First-principles data

Q: What does r2SCAN+rVV10 give for Hg2Cd5Zn2Te3Se6 [I-4m2]?
A: The heat of formation is -0.57 eV/atom.

Q: What does r²SCAN give for Ba32Y15AgO46(O2)F16 [Cm]?
A: The magnetic moment is 0.00 μ_B/atom.

Task: estimate the r²SCAN result for Mn in dilute solid solution in AlB2-type magnesium diboride [P6/mmm, no. 191].
Answer: solution energy of Mn on the Mg site -0.49 eV, solution energy of Mn on the Mg site at saturation 0.51 eV, change in supercell volume on replacing one magnesium atom with manganese -4.7 Å3 and solute–vacancy binding energy of Mn substituting for Mg -0.09 eV

Task: estimate the r²SCAN result for NaLa2Th3 [P-3m1] (face: (0 0 1)).
Answer: relative area of the {0001} form in the equilibrium morphology 46 %